Computed values

Task: estimate the r2SCAN meta-GGA result for monoclinic InGa₃O₆ (space group Cm) (-3% (010) biaxial strain) (remark: doubtful).
Answer: hole mass (harmonic mean over directions) 0.941 m_e

Q: What does GGA-PBE give for tetragonal Sr₂HfPbO₆ (space group P4/mmm) (remark: doubtful)?
A: The hole mass (harmonic mean over directions) is 0.589 m_e.

Task: estimate the DFT-LDA result for an ultrathin sheet of Cd₃ZnF₈ (remark: doubtful).
Answer: hole mass (harmonic mean over directions) 5.209 m_e

Q: What does r2SCAN meta-GGA give for orthorhombic ZrGe₃O₈ (space group Immm)?
A: The hole mass (harmonic mean over directions) is 1.570 m_e.

Task: estimate the GGA-PBE result for monoclinic GeSi₂O₆ (space group C2) (+0.75% [001] uniaxial strain) (remark: doubtful).
Answer: hole mass (harmonic mean over directions) 3.663 m_e

Q: What does GLLB-SC give for tetragonal SrZrO₂Br₂ (space group P4mm) (remark: doubtful)?
A: The hole mass (harmonic mean over directions) is 1.598 m_e.

Task: estimate the GGA-PBE result for Na3F2Cl (space group C2/m) (remark: doubtful).
Answer: hole mass (harmonic mean over directions) 4.809 m_e

Task: estimate the r²SCAN+D3(BJ) result for In2TeSe (space group R3m).
Answer: hole mass (harmonic mean over directions) 0.199 m_e, shear modulus (Hill average) 14.06 GPa, Young's modulus (Hill average) 35.27 GPa, elastic constant C11 62.53 GPa and elastic constant C12 19.14 GPa

Q: What does r2SCAN meta-GGA give for trigonal MgCd₂SnS₄ (space group P3m1) (remark: doubtful)?
A: The hole mass (harmonic mean over directions) is 2.857 m_e.

Q: What does PBEsol+U give for orthorhombic TiSiO₄ (titanium orthosilicate) (space group Imm2) (remark: doubtful)?
A: The hole mass (harmonic mean over directions) is 1.733 m_e.

Task: estimate the DFT-LDA result for monoclinic GeSi₉ (space group Cm).
Answer: hole mass (harmonic mean over directions) 0.204 m_e

Task: estimate the DFT-LDA result for MgPb3O4 (space group I4mm) (+2.25% biaxial strain in the (001) plane, other dimensions held) (remark: doubtful).
Answer: hole mass (harmonic mean over directions) 5.997 m_e

Task: estimate the GLLB-SC result for cubic Ge₃N₄ (germanium nitride) (space group Fd3̄m) (constrained to the Si₃N₄ lattice).
Answer: hole mass (harmonic mean over directions) 0.911 m_e

Task: estimate the r²SCAN+D3(BJ) result for cinnabar (HgS) (space group P3221).
Answer: hole mass (harmonic mean over directions) 1.004 m_e

Task: estimate the r2SCAN meta-GGA result for cubic MgGa₂N₂F₂ (space group F4̄3m) (remark: doubtful).
Answer: hole mass (harmonic mean over directions) 0.674 m_e

Q: What does GGA-PBE give for monoclinic HfSnSi₂O₈ (space group P2) (remark: doubtful)?
A: The hole mass (harmonic mean over directions) is 2.559 m_e.